Computed values

## alpha-quartz SiO$_2$ (P3$_2$21)
PBEsol results
relative energy E$_{rel}$ (reference: C2221 structure): -24.30 meV per atom

## rutile SnO$_2$ (P4$_2$/mnm)
PBEsol results
relative energy E$_{rel}$ (reference: C2221 structure): -452.5 meV per atom